Computed values

non-crystalline In-Zn oxide of metal composition In:Zn = 1:1, O atom (bonded to 3 In and 1 Zn at 1.95 to 2.28 Å), sample 1, generated by quenching, no defect introduced by HSE06 on r2SCAN geometries (remark: such values missed their lab check; a learned potential made the glass) => C_Q(¹⁷O) 2.23 MHz
AlN(0001) with every outermost Al atom capped, 75% by NH<sub>2</sub> and 25% by NH<sub>3</sub>, bis(acetylacetonato)dicarbonylruthenium adsorbed, 10 Pa gas pressure, 1.00 nm² cell by transition-state theory on ωB97M-V//r2SCAN+rVV10 (remark: not checked against measurements; crowded by its periodic images; the polar slab has an unscreened field) => common logarithm of the fraction of sites occupied by the intact molecule at equilibrium at 250 °C, disregarding reactions -8.2
clean ruthenium (0001) surface, reaction Ru(C6H6)(chd) → C12H13Ru* + H* (by C-H scission; Ru(C6H6)(chd) = (benzene)(1,3-cyclohexadiene)ruthenium) at a full inhibitor layer of butanethiol (bound by BuSH → C4H9S* + ½ H2; 5.7 per nm²), less one molecule per cell,, 10 Pa gas pressure, 1.57 nm² cell by transition-state theory on optB88-vdW//r2SCAN+rVV10 (remark: not checked against measurements; an unconfirmed saddle; with estimated vibrations) => Arrhenius activation energy of the reaction from the adsorbed state at 250 °C 1.50 eV, base-10 logarithm of the unimolecular rate constant from the adsorbed state in s⁻¹ at 250 °C -1.6, log k<sub>b</sub> (base 10, backward reaction, s⁻¹) at 250 °C 5.5, log10 of the reaction probability per surface collision at 250 °C -12.5
P21/c monoclinic phase of ZrO<sub>2</sub> with Be dopants at 3.12% of cation sites and charge-neutralizing O vacancies at 1.56% of sites, +2% biaxial strain relative to the polar phase's (111) plane, lowest-energy orientation for this phase, one Zr<sub>31</sub>BeO<sub>63</sub> SQS cell by DFT (LDA) (remark: not checked against measurements) => average clamped static dielectric constant 20.7, out-of-plane static permittivity at fixed strain, long axis about 55° and twofold axis about 55° from the film normal, with the normal inside the obtuse monoclinic angle 20.7, ε<sub>∞</sub> (mean) 5.38, lowest principal static κ at fixed strain 18.1, intermediate principal clamped static permittivity ε^S 21.6, largest principal static dielectric constant at fixed strain 22.3
polar orthorhombic (Pca21) HfO<sub>2</sub> with Nd on 12.5% of the cation sites and compensating vacancies on 3.12% of the O sites, fully relaxed, one Hf<sub>28</sub>Nd<sub>4</sub>O<sub>62</sub> SQS, uniform switching through the tetragonal P4_2/nmc structure by r2SCAN+rVV10 (remark: not checked against measurements; the polar phase is strongly distorted; the tetragonal structure is distorted; the reversed state isn't stable) => energy barrier to the tetragonal phase 20.7 meV per formula unit
uncharged aqueous species [Hf(C<sub>5</sub>H<sub>7</sub>O<sub>2</sub>)(OH)<sub>3</sub>(H<sub>2</sub>O)], distorted octahedral, singlet, ligand bound by 2 carbonyl O; ligand, in any protonation state: acetylacetonate by B3LYP-D4/C-PCM with no outer waters => maximum harmonic vibrational wavenumber 3849 1/cm
m-zirconium dioxide, arsenic on the zirconium site (AsZr), direction-averaged, q = -1, n<sub>def</sub> = 1e20 cm⁻³, carrier-phonon scattering not included by HSE06 (partly with r2SCAN force constants) + T-matrix and Boltzmann transport (remark: the same calculation in r2SCAN missed its lab check on dopants that give free carriers; the defect's scattering is probably a little low; the host's anharmonic force constants fit less well than usual) => κ<sub>L</sub> reduction at room temperature 8.8 %, 300 K thermal resistivity rise due to defects 8.7 m K/kW
(111)B-oriented GaAs with a clean 2×2 surface, reaction As2(g) → As2* (adsorption of a growth species), surface supercell of 1.66 nm² by rev-vdW-DF2//r2SCAN+rVV10 (remark: not checked against measurements; a bond of the slab itself opens) => adsorption energy (negative values indicate binding) -0.92 eV